Calculated properties

G0W0@ωB97X-D3(BJ)//ωB97X-D3(BJ) run on gaseous SnCl3(hfac), name: trichloro(hexafluoroacetylacetonato)tin (remark: not checked against measurements) finished: binding energy of the occupied level numbered 32 from the HOMO, degenerate sets counted once = 26.7 eV, binding energy of the occupied level numbered 33 from the HOMO, degenerate sets counted once = 33.9 eV, binding energy of the occupied level numbered 34 from the HOMO, degenerate sets counted once = 39.0 eV